Simulation summary

the Σ5 (001) twist grain boundary in fcc Ir | r2SCAN (remark: this method missed its lab check) | grain boundary energy (γgb): 1.34 J/m2 | excess volume per unit area: 0.26 angstrom
B2 LuAu (space group Pm-3m), at the r2SCAN equilibrium geometry | r2SCAN + Boltzmann transport with a constant mean free path (remark: this method missed its lab check) | ordinary RH (295 K, B → 0): 0.714 ×10⁻¹⁰ m³/C
isolated Sr⁰–Ba⁰ atom pair, lowest-lying state found, unrestricted orbitals | scalar-relativistic MP2 (remark: unlike r2SCAN's) | twice the total spin projection (2S_z) at 0.6 Å: 2 | twice the total spin projection (2S_z) at 0.7 Å: 0.00 | twice the total spin projection (2S_z) at 1.5 Å: 2 | twice the total spin projection (2S_z) at 1.6 Å: 2 | twice the total spin projection (2S_z) at 3.25 Å: 0.00 | twice the total spin projection (2S_z) at 3.5 Å: 0.00
fluorinated m-HfO2(-111) with 18.3 F/nm², reaction HfCl2* + 2 F* → Hf vacancy + HfF2Cl2(g) at a top Hf atom (originally bonded to already come out onto the surface, 6.3 Å from its site, and has 6 F), with surface reconstruction, 1.31 nm² surface cell | ωB97M-V//r2SCAN+rVV10 (remark: not checked against measurements; the surface has many rebuilt forms, and lower ones may exist; the surface is metastable, as it has a lower form) | desorption energy of the etching product: 2.88 eV
O_i in amorphous InGaZnO4 with a low mass density of 5.53 g/cm³, site that forms a peroxide in charge state 0, with one O bonded to Zn at 1.96 Å and In at 2.13 Å and the other to In at 2.18, 2.24 and 2.33 Å | HISS (remark: a learned potential made the glass; not checked against measurements, and a related check on crystals missed; a single hole may be bound too weakly; one site in one model; includes a lasting rearrangement of the glass) | effective U parameter (correlation energy): -2.05 eV
short-circuited CoAl/BaTiO3/CoAl (001) heterostructure with Co-terminated CoAl and with BaTiO3 in the tetragonal P4mm phase, 16 cation planes thick, ending in TiO2 below and BaO above, CsCl-type CoAl strained to fit the film, abrupt single-domain model, at the bottom electrode | r2SCAN+rVV10 (remark: this method missed its lab check; carriers spilled into the film in r2SCAN+rVV10, so barriers and fields reflect a pinned band edge, not the interface; sensitive to spin; includes any change in the interface's bonding) | change in the interfacial barrier EC − EF on ferroelectric switching (P away from minus toward the electrode): 0.54 eV | thick-film-scaled change in the interfacial barrier EC − EF on ferroelectric switching (P away from minus toward the electrode): 0.73 eV | effective screening length: 0.094 angstrom
isolated Cs⁰–Re⁰ atom pair, lowest potential curve found, separated-atom asymptote set to zero | scalar-relativistic Hartree-Fock (remark: not checked against measurements) | interaction energy at a separation of 0.4 Å: 8712.3 eV | interaction energy at a separation of 0.45 Å: 6042.9 eV | interaction energy at a separation of 0.5 Å: 4344.5 eV | interaction energy at a separation of 0.6 Å: 2414.8 eV | interaction energy at a separation of 0.7 Å: 1400.0 eV | interaction energy at a separation of 0.8 Å: 838.3 eV
CsK2 (space group P63/mmc), at the r2SCAN equilibrium geometry | HSE06 + Boltzmann transport with a constant mean free path (remark: the same calculation in r2SCAN missed its lab check) | single-band carrier concentration at 295 K from the absolute value of the mean RH: 1.36 ×10²² cm⁻³ | Hall mobility μH at 295 K per nanometer of mean free path: 1.23 cm² V⁻¹ s⁻¹
amorphous Ga-Zn mixed oxide with a molar Ga-to-Zn ratio of 1:1, O atom (bonded to 1 Ga and 3 Zn; 2.85 Å from the defect) at interstitial H (charge -1; as a hydroxyl; nearest metals Ga at 2.3 Å, Zn at 2.5 Å, Zn at 2.8 Å, Zn at 2.9 Å and Zn at 3.0 Å) | r2SCAN (remark: such values missed their lab check; a learned potential made the glass; metals trap two of the electrons, and in HSE06 such forms are almost never as stable as charge +1; includes a lasting rearrangement of the glass) | C_Q (e²qQ/h) of ¹⁷O: -3.34 MHz | quadrupolar asymmetry parameter ηQ: 0.04
amorphous phase of In-Ga-Zn-O with 4:2:3 cation stoichiometry, In atom (bonded to 5 O; 3.77 Å from the defect) at an O vacancy holding two H (charge +2; as one H on metal and a hydroxyl; the missing O was bonded to 3 In; nearest metals In at 2.1 Å, In at 2.5 Å, Zn at 2.8 Å, In at 2.9 Å and Zn at 3.4 Å) | r2SCAN (remark: such values missed their lab check, which had only other elements; a learned potential made the glass) | ¹¹⁵In C_Q: -236 MHz | quadrupolar asymmetry parameter ηQ: 0.11
the reaction MoOI2* → MoOI* + I* on Mo(110) precovered with 10.7 O per nm², 1.12 nm² cell | harmonic transition-state theory on r2SCAN+rVV10//rev-vdW-DF2 (remark: the same calculation in rev-vdW-DF2 missed its lab check on clean surfaces' barriers; the layer rearranges into a higher form than its reference, and a lower one may exist; an adsorbed state may be short-lived; the layer has a lower arrangement that the search missed; the barrier may be too high, as the path starts above the reactants' lowest state; no saddle, and the path may rise further) | decadic logarithm of the forward rate coefficient in s⁻¹ at 200 °C: -9.4 | decadic logarithm of the forward rate coefficient in s⁻¹ at 300 °C: -5.6 | decadic logarithm of the forward rate coefficient in s⁻¹ at 400 °C: -3.0
AuIn2 (space group Fm-3m), (110) top surface, current in that plane and perpendicular to [1-10], single crystal with fully diffuse surfaces | r2SCAN + a Boltzmann size-effect model (remark: not checked against measurements; its bulk resistivity comes from a calculation that missed its lab check) | 295 K resistivity of a square nanowire, 5 nm × 5 nm cross-section: 27.2 uOhm cm | 295 K resistivity of a square nanowire, 10 nm × 10 nm cross-section: 17.7 uOhm cm | 295 K resistivity of a square nanowire, 20 nm × 20 nm cross-section: 12.7 uOhm cm